- alpha-quartz SiO2 (P3221), Mg on Si's site next to P on Si's site, charge 0, spin 1/2, about C1 symmetry, nucleus: O with 1 Si at 1.65 Å and 1 Mg at 1.99 Å, with the most spin: PBEsol on HSE06 geometries (remark: HSE06, which gave the structure, may spread the hole too far) Fermi contact hyperfine coupling a_iso of ¹⁷O -17.2 MHz, anisotropic ¹⁷O hyperfine coupling constant b (A∥ = a + 2b) -76.5 MHz, ¹⁷O CQ -7.48 MHz, local spin population from Voronoi analysis 0.520 electrons